First-principles data

Σ3 (55-1)/(117)[1-10] asymmetric tilt grain boundary in fcc Cu, pulled along its normal at 0 K with the lateral lattice held, 53-site bicrystal 2.5 Å across at its narrowest with boundaries 13 Å apart, 450 eV cutoff, strain counted from the clean bicrystal's length, tension positive by r2SCAN meta-GGA -> normal stress σn (ε = 14.25%) 14.4 GPa
Σ9 (221)[1-10] symmetric tilt grain boundary in fcc Ir, pulled along its normal at 0 K with the lateral lattice held, 76-site bicrystal 5.4 Å across at its narrowest with boundaries 13 Å apart, 450 eV cutoff, strain counted from the clean bicrystal's length, tension positive by GGA-PBEsol -> normal stress σn (ε = 0%) 0.3 GPa, normal stress σn (ε = 3%) 16.2 GPa, normal stress σn (ε = 6%) 28.1 GPa, normal stress σn (ε = 9%) 35.1 GPa, normal stress σn (ε = 9.75%) 35.8 GPa